compound	space group	case	method	remark	result
HfZrO4	Pc	Al on Zr's site next to a vacancy of O, an ordered alloy, in its lowest form at each charge	DFT (r2SCAN)	the supercell may bias an open shell's anisotropy; not checked against measurements	formation energy sensitivity to equibiaxial tensile strain in the (001) plane for the defect with charge 0, ∂E_form/∂ε 80 meV/%; strain derivative of the defect formation energy under uniaxial tension along [100], charge state 0 12 meV/%
C-type yttrium oxide	-	manganese incorporated on the yttrium sublattice, ground-state configuration in each charge state	hybrid DFT (HSE06)	the supercell may bias an open shell's anisotropy; not checked against measurements	∂E^f/∂ε_biax, (001) plane, tensile ε > 0, q = -1, E_F = VBM 24 meV/%; dE_f/dε for uniaxial stress ∥ [110] (ε > 0 in tension, q = -1, E_F = E_VBM, min. over orientations) -3 meV/%; formation energy change per unit tensile strain under [110] uniaxial stress, highest value over orientations, q = -1, E_F at the valence band maximum 22 meV/%